{"compound": "the gas-phase dissociative ionization e⁻ + ScCl2(NMe2) → ScCl(NMe2)⁺ + Cl + 2 e⁻", "method": "CCSD(T)//ωB97X-D3(BJ)", "remark": "not checked against measurements", "0 K thermochemical limit for the reaction [eV]": 11.48}
{"compound": "fluorinated rutile SnO2(110), with 9.3 F per nm²", "system": "reaction Sn(OiPr)3* + F* → Sn vacancy + SnF(OiPr)3(g) at a top Sn atom (originally bonded to 5 O and 1 F), 1.29 nm² cell", "method": "r2SCAN+rVV10", "remark": "not checked against measurements; a state may be metastable; sensitive to the slab's thickness", "energy cost of releasing the etch product from the surface into the gas phase [eV]": 3.62}